First-principles data

Formula & System & Functional & Remark & Result \\
\hline
NiCp2 adsorbed on α-cristobalite SiO2(101) with 2.4 OSiMe3 and 2.4 OH per nm² & undissociated, 0.61 molecules/nm² & r2SCAN+rVV10 & one of several forms of this termination; at best metastable, as a reacted form is lower in r2SCAN+rVV10 & deformation energy of the surface 0.02 eV; deformation energy of the adsorbate 0.00 eV; interaction energy of the deformed adsorbate and surface -0.48 eV; nonlocal dispersion term of the adsorption energy -0.35 eV \\
adsorbed TaCl$_{5}$ on hydroxylated alpha-Al$_{2}$O$_{3}$(0001), 15.3 bridging OH/nm² & undissociated, 0.73 molecules/nm² & r2SCAN+rVV10 & a bond of the surface opens & deformation energy of the surface 2.06 eV; deformation energy of the adsorbate 1.26 eV; interaction energy of the deformed adsorbate and surface -4.73 eV; nonlocal dispersion term of the adsorption energy -0.50 eV; zero-point energy change on adsorption 0.02 eV; highest harmonic wavenumber of the adsorbate 468 cm-1 \\
N$_{2}$O/Si(100)-p(2×2), clean surface with buckled dimers & undissociated, 0.85 molecules/nm² & r2SCAN+rVV10 & at best metastable, as a reacted form is lower in r2SCAN+rVV10 & deformation energy of the surface 0.27 eV; deformation energy of the adsorbate 3.03 eV; interaction energy of the deformed adsorbate and surface -4.39 eV; nonlocal dispersion term of the adsorption energy -0.13 eV; zero-point energy change on adsorption 0.02 eV; highest harmonic wavenumber of the adsorbate 1494 cm-1 \\
SiHMe3 adsorbed on W(110), with half a layer of O in threefold hollows (2×1) & undissociated, 0.88 molecules/nm² & r2SCAN+rVV10 & - & deformation energy of the surface 0.11 eV; deformation energy of the adsorbate 0.13 eV; interaction energy of the deformed adsorbate and surface -1.15 eV; nonlocal dispersion term of the adsorption energy -0.46 eV \\
HfCp2Me2 adsorbed on TiN(111), with a full layer of O in the places of the next N & undissociated, 1.08 molecules/nm² & r2SCAN+rVV10 & an idealized termination; a bond of the surface opens & deformation energy of the surface 1.48 eV; deformation energy of the adsorbate 1.05 eV; interaction energy of the deformed adsorbate and surface -3.25 eV; nonlocal dispersion term of the adsorption energy -0.56 eV \\
CHF$_{3}$ adsorbed on fluorinated monoclinic HfO$_{2}$(001) with 7.6 bridging F per nm² & undissociated, 0.95 molecules/nm² & r2SCAN+rVV10 & one of several forms of this termination; the surface is metastable, as it has a lower form & deformation energy of the surface 0.09 eV; deformation energy of the adsorbate 0.08 eV; interaction energy of the deformed adsorbate and surface -0.81 eV; nonlocal dispersion term of the adsorption energy -0.21 eV; zero-point energy change on adsorption 0.03 eV; highest harmonic wavenumber of the adsorbate 3179 cm-1 \\
CoCp2 adsorbed on bare Ge(100), with buckled dimers (p(2×2)) & undissociated, 0.78 molecules/nm² & r2SCAN+rVV10 & partly dissociated, with a bond stretched by over 18%; a dense layer's value rather than a lone molecule's & deformation energy of the surface 0.53 eV; deformation energy of the adsorbate 2.16 eV; interaction energy of the deformed adsorbate and surface -4.64 eV; nonlocal dispersion term of the adsorption energy -0.59 eV \\
Si$_{2}$Cl$_{6}$ adsorbate on a substrate-free MoS$_{2}$ monolayer & undissociated, 0.72 molecules/nm² & r2SCAN+rVV10 & - & deformation energy of the surface 0.00 eV; deformation energy of the adsorbate 0.07 eV; interaction energy of the deformed adsorbate and surface -0.54 eV; nonlocal dispersion term of the adsorption energy -0.44 eV \\
CO adsorbed on the clean Pt(111) surface & undissociated, 0.94 molecules/nm² & r2SCAN+rVV10 & - & deformation energy of the surface 0.15 eV; deformation energy of the adsorbate 0.16 eV; interaction energy of the deformed adsorbate and surface -2.42 eV; nonlocal dispersion term of the adsorption energy -0.17 eV; zero-point energy change on adsorption 0.06 eV; highest harmonic wavenumber of the adsorbate 1793 cm-1 \\
GeH$_{4}$ adsorbed on the clean Cu(111) surface & undissociated, 1.14 molecules/nm² & r2SCAN+rVV10 & at best metastable, as a reacted form is lower in r2SCAN+rVV10 & deformation energy of the surface 0.02 eV; deformation energy of the adsorbate 0.04 eV; interaction energy of the deformed adsorbate and surface -0.43 eV; nonlocal dispersion term of the adsorption energy -0.22 eV; zero-point energy change on adsorption -0.01 eV; highest harmonic wavenumber of the adsorbate 2144 cm-1 \\
AlCl3 adsorbed on fluorinated rutile GeO2(110), with 5.6 terminal F and 5.6 bridging F per nm² & coverage 0.93 per nm², intact & r2SCAN+rVV10 & the gap nearly closes, so it's sensitive to the cell and method; at best metastable, as a reacted form is lower in r2SCAN+rVV10 & deformation energy of the surface 0.19 eV; deformation energy of the adsorbate 0.28 eV; interaction energy of the deformed adsorbate and surface -1.45 eV; nonlocal dispersion term of the adsorption energy -0.33 eV; zero-point energy change on adsorption 0.02 eV; highest harmonic wavenumber of the adsorbate 567 cm-1 \\
Si$_{0.5}$Ge$_{0.5}$(100)-(2×1) with H-capped dimers (one H per dimer atom) and adsorbed TiF$_{4}$ & undissociated, 0.82 molecules/nm² & r2SCAN+rVV10 & one random arrangement of the alloy & deformation energy of the surface 0.02 eV; deformation energy of the adsorbate 0.04 eV; interaction energy of the deformed adsorbate and surface -0.44 eV; nonlocal dispersion term of the adsorption energy -0.22 eV; zero-point energy change on adsorption 0.01 eV; highest harmonic wavenumber of the adsorbate 782 cm-1 \\
HNMe2 adsorbed on fluorinated anatase TiO2(101), with 5.2 terminal F and 5.2 bridging F per nm² & undissociated, 0.86 molecules/nm² & r2SCAN+rVV10 & - & deformation energy of the surface 1.14 eV; deformation energy of the adsorbate 0.08 eV; interaction energy of the deformed adsorbate and surface -2.12 eV; nonlocal dispersion term of the adsorption energy -0.28 eV \\
AlEt3 adsorbed on bare cubic TaN(100), distorted & undissociated, 0.65 molecules/nm² & r2SCAN+rVV10 & the thin slab distorts; the surface is metastable, as it has a lower form & deformation energy of the surface 0.31 eV; deformation energy of the adsorbate 1.08 eV; interaction energy of the deformed adsorbate and surface -4.04 eV; nonlocal dispersion term of the adsorption energy -0.77 eV \\
Si$_{2}$Cl$_{6}$ adsorbed on the Ru(0001)(2×2)-O surface with O in hcp hollows at 1/4 ML & undissociated, 0.99 molecules/nm² & r2SCAN+rVV10 & at best metastable, as a reacted form is lower in r2SCAN+rVV10 & deformation energy of the surface 0.51 eV; deformation energy of the adsorbate 3.93 eV; interaction energy of the deformed adsorbate and surface -6.38 eV; nonlocal dispersion term of the adsorption energy -1.01 eV \\
CH$_{4}$ adsorbed on the clean Ni(111) surface & undissociated, 1.20 molecules/nm² & r2SCAN+rVV10 & - & deformation energy of the surface 0.00 eV; deformation energy of the adsorbate 0.00 eV; interaction energy of the deformed adsorbate and surface -0.17 eV; nonlocal dispersion term of the adsorption energy -0.12 eV; zero-point energy change on adsorption 0.01 eV; highest harmonic wavenumber of the adsorbate 3133 cm-1 \\
pyrrole adsorbed on β-Si3N4(0001) with 6.0 F and 6.0 NH per nm² & undissociated, 0.67 molecules/nm² & r2SCAN+rVV10 & - & deformation energy of the surface 0.02 eV; deformation energy of the adsorbate 0.01 eV; interaction energy of the deformed adsorbate and surface -0.49 eV; nonlocal dispersion term of the adsorption energy -0.25 eV \\
WF$_{6}$ adsorbed on the clean Mo(110) surface & undissociated, 0.89 molecules/nm² & r2SCAN+rVV10 & partly dissociated, with a bond stretched by over 18%; at best metastable, as a reacted form is lower in r2SCAN+rVV10 & deformation energy of the surface 0.37 eV; deformation energy of the adsorbate 6.43 eV; interaction energy of the deformed adsorbate and surface -9.65 eV; nonlocal dispersion term of the adsorption energy -0.60 eV \\
Si$_{2}$Cl$_{6}$ adsorbed on the clean Ta(110) surface & undissociated, 0.81 molecules/nm² & r2SCAN+rVV10 & at best metastable, as a reacted form is lower in r2SCAN+rVV10 & deformation energy of the surface 0.08 eV; deformation energy of the adsorbate 0.12 eV; interaction energy of the deformed adsorbate and surface -0.81 eV; nonlocal dispersion term of the adsorption energy -0.60 eV \\